Calculations on Pd3Cu2In2 [C2/m] with DFT (PBEsol) yield a formation enthalpy of -0.33 eV/atom.

Calculations on Ca2In [Cmc21] with optB88-vdW (remark: doubtful: it includes the strain energy of another functional's geometry) yield a formation enthalpy of -0.32 eV/atom.

With DFT (LDA), we obtain for MgGe2 [R-3m] a mean atomic volume of 20.5 A^3/atom.

Calculations on cubic Pt3Al (+1% isotropic strain within the (111) plane) with MEAM (force field) yield a mean atomic volume of 14.6 A^3/atom.

With r2SCAN0, we obtain for WMoO6 [R3m] (-0.5% biaxial strain in the (0001) plane) a computed E_gap of 4.31 eV.

With optB88-vdW, we obtain for ordered Ti0.5Hf0.5N [R-3m] (external pressure of 6 GPa) a computed E_gap of 0.00 eV.

With DFT (PBEsol), we obtain for HfSiGe2O8 [C2/m] a polycrystalline transverse sound velocity of 4.397 km s⁻¹ and an elastic-constant Debye temperature T_D of 683.0 K.

With HSE06+D3(BJ), we obtain for GaSeBr7 [Pc] (+1% uniaxial strain along [100]) a computed E_gap of 3.14 eV.